Simulation summary

Task: estimate the r2SCAN+rVV10 result for the (0001) surface of Ba2Bi12Te21 (R-3).
Answer: work function Φ 5.71 eV